(CH3)2NNH2* on Hf/N-terminated HfN(100) / rev-vdW-DF2 (remark: the program warned about an electronic state) / zero-point energy change on adsorption 0.06 eV / net Bader charge on the adsorbate -0.12 e / work function change on adsorption (one adsorbate per 1.03 nm²) -0.67 eV / highest harmonic wavenumber of the adsorbate 3268 cm-1
addition channel of the gas-phase MoO2Br2 + SiH4 reaction leading to MoO(SiH3)(OH)Br2 / transition-state theory with Eckart tunneling on PBE0-D3(BJ)//ωB97X-D3(BJ) (remark: not checked against measurements; may be far slower at low pressure) / log10 of the rate constant in cm³ molecule⁻¹ s⁻¹ (100 °C, high-pressure limit) -34.7 / log10 of the rate constant in cm³ molecule⁻¹ s⁻¹ (200 °C, high-pressure limit) -30.3 / log10 of the rate constant in cm³ molecule⁻¹ s⁻¹ (300 °C, high-pressure limit) -27.3 / log10 of the rate constant in cm³ molecule⁻¹ s⁻¹ (400 °C, high-pressure limit) -25.1